{"compound": "Mg2OsH6", "space_group": "#225", "method": "DFT-PBEsol", "lattice constant a [Å]": 6.613, "density [g/cm³]": 5.625, "mean distance to the nearest neighbour [Å]": 1.838, "shortest distance from Mg to its first shell of neighbours [Å]": 2.338, "longest distance from Mg to its first shell of neighbours [Å]": 2.338, "experiment": "a = 6.683 Å (K2PtCl6 type, powder, X-ray and neutron diffraction)"}
{"compound": "Cu6ZnBi", "space_group": "#25", "system": "(010) in-plane biaxial strain of -1%", "method": "DFT (r2SCAN)", "lattice constant a [Å]": 4.166, "lattice constant b [Å]": 5.854, "lattice constant c [Å]": 4.558, "density [g/cm³]": 9.795, "mean distance to the nearest neighbour [Å]": 2.548, "shortest distance from Cu to its first shell of neighbours [Å]": 2.459}
{"compound": "KCuH3", "space_group": "#140", "system": "(001) in-plane biaxial strain of +3%", "method": "DFT-PBE", "lattice constant a [Å]": 6.068, "lattice constant c [Å]": 6.972, "density [g/cm³]": 2.734, "mean distance to the nearest neighbour [Å]": 1.856, "shortest distance from H to its first shell of neighbours [Å]": 1.572, "longest distance from H to its first shell of neighbours [Å]": 1.743}
{"compound": "SnSi5C3Ge3", "space_group": "#156", "system": "-1% [0001] uniaxial strain", "method": "DFT-PBE", "lattice constant a [Å]": 3.591, "lattice constant c [Å]": 17.85, "density [g/cm³]": 4.274, "mean distance to the nearest neighbour [Å]": 2.077, "shortest distance from C to its first shell of neighbours [Å]": 1.885, "longest distance from C to its first shell of neighbours [Å]": 2.140}
{"compound": "Hf5Ti3N8", "space_group": "#12", "method": "DFT-PBEsol", "lattice constant a [Å]": 10.80, "lattice constant b [Å]": 6.238, "lattice constant c [Å]": 5.367, "density [g/cm³]": 11.19, "mean distance to the nearest neighbour [Å]": 2.184, "β of the conventional cell [°]": 109.6}
{"compound": "Cs3RbCl4", "space_group": "#65", "system": "ordering with Cmmm symmetry, 33% of pairs unlike", "method": "DFT-PBE", "lattice constant a [Å]": 8.319, "lattice constant b [Å]": 16.63, "lattice constant c [Å]": 4.156, "density [g/cm³]": 3.616, "mean distance to the nearest neighbour [Å]": 3.565}
{"compound": "WMoGe2Si2", "space_group": "#8", "system": "(001) in-plane biaxial strain of +2%", "method": "DFT-PBEsol", "lattice constant a [Å]": 8.166, "lattice constant b [Å]": 4.693, "lattice constant c [Å]": 9.138, "density [g/cm³]": 9.126, "mean distance to the nearest neighbour [Å]": 2.621, "shortest distance from W to its first shell of neighbours [Å]": 2.582}
{"compound": "RbVMnO6", "space_group": "#74", "system": "(100) in-plane biaxial strain of +2.25%", "method": "DFT (LDA)", "lattice constant a [Å]": 6.641, "lattice constant b [Å]": 7.046, "lattice constant c [Å]": 9.836, "density [g/cm³]": 4.147, "mean distance to the nearest neighbour [Å]": 1.939, "shortest distance from Mn to its first shell of neighbours [Å]": 1.747}
{"compound": "GaAl3S4", "space_group": "#121", "system": "P = 2.5 GPa", "method": "DFT-PBEsol", "lattice constant a [Å]": 7.157, "lattice constant c [Å]": 5.752, "density [g/cm³]": 3.144, "mean distance to the nearest neighbour [Å]": 2.416, "shortest distance from S to its first shell of neighbours [Å]": 2.259, "longest distance from S to its first shell of neighbours [Å]": 2.282}
{"compound": "W5Co", "space_group": "Cmmm", "system": "at 7.5 GPa", "method": "DFT-PBEsol", "lattice constant a [Å]": 3.145, "lattice constant b [Å]": 12.89, "lattice constant c [Å]": 4.322, "density [g/cm³]": 18.54, "mean distance to the nearest neighbour [Å]": 2.628}
{"compound": "Zr4HfO10", "space_group": "#71", "system": "P = 6 GPa", "method": "DFT (r2SCAN)", "lattice constant a [Å]": 3.568, "lattice constant b [Å]": 5.046, "lattice constant c [Å]": 17.84, "density [g/cm³]": 7.273, "mean distance to the nearest neighbour [Å]": 2.181, "shortest distance from Zr to its first shell of neighbours [Å]": 2.185}
{"compound": "Ba3HfTi2O9", "space_group": "Pmm2", "system": "-0.8% biaxial strain in the (001) plane", "method": "DFT (r2SCAN)", "lattice constant a [Å]": 4.028, "lattice constant b [Å]": 11.98, "lattice constant c [Å]": 4.161, "density [g/cm³]": 6.867, "mean distance to the nearest neighbour [Å]": 2.117, "shortest distance from Hf to its first shell of neighbours [Å]": 2.014}